Simulation summary

formula	system	functional	remark	core-level Mo 3d5/2 binding energy (from the Fermi level, calibrated to one measured line) [eV]	core-level Mo 3d5/2 binding-energy shift (relative to the substrate's own line) [eV]	initial-state part of the Mo 3d5/2 shift (relative to the substrate's own line) [eV]	final-state (screening) part of the Mo 3d5/2 shift (relative to the substrate's own line) [eV]
O-covered Mo(110) (0.50 ML, threefold sites, 2×1)	Mo atom (bonded to 5 Cl) of intact adsorbed MoCl5, areal coverage of 0.89 per square nanometer	r2SCAN ΔSCF on r2SCAN+rVV10 geometries	its lab check passed, but had no case like this; partly dissociated, with a bond stretched by over 18%; at best metastable, as a reacted form is lower; about the mean of a spin-split line; less sure for a transition metal in a compound	228.98	1.08	1.44	-0.36